Simulation summary

crystal, symmetry, case, theory, superconducting temperature with 0.05 holes per atom in r2SCAN [K], superconducting temperature by anisotropic theory with 0.05 holes per atom in r2SCAN [K], electron-phonon coupling λ with 0.05 holes per atom in r2SCAN, logarithmic mean energy of the phonons that couple with 0.05 holes per atom in r2SCAN [meV]
pyrite-type CdSe2, Pa-3, "carriers: holes, per-atom: 0.05", r²SCAN, 0.0, 0.0, 0.15, 12.3